Simulation summary

formula  space group  system  method  remark  smallest-magnitude principal value of the ²⁹Si hyperfine tensor [MHz]  ²⁹Si hyperfine parameter A2 (principal values ordered by magnitude) [MHz]  largest-magnitude principal value of the ²⁹Si hyperfine tensor [MHz]
diamond cubic Si  Fd-3m  In on Si's site next to interstitial C, charge 0, spin 1/2, about Cs symmetry, nucleus: Si with 1 C at 1.83 Å, 3 Si at 2.33 to 2.48 Å and 1 In at 2.74 Å, 1.83 Å from the atom with the most spin  HSE06  sensitive to the k-mesh; rough, as it's sensitive to the k-mesh; the isotropic part lacks core polarization  36.4  39.5  40.9
4H-SiC  P63mc  F on C's site next to a vacancy of Si, 4H polytype, charge +1, spin 1, on the hexagonal site of Si and the quasi-cubic site of C, about Cs symmetry, nucleus: Si with 4 C at 1.82 to 1.90 Å, 1.82 Å from the atom with the most spin  HSE06  the isotropic part lacks core polarization  10.7  12.1  13.1
alpha-quartz SiO2  P3221  vacancy of O, charge -1, spin 1/2, about C1 symmetry, nucleus: Si with 3 O at 1.66 to 1.70 Å and 1 Si at 2.43 Å, 2.43 Å from the atom with the most spin  HSE06  a lower, rearranged state exists; the isotropic part lacks core polarization  -570  -583  -655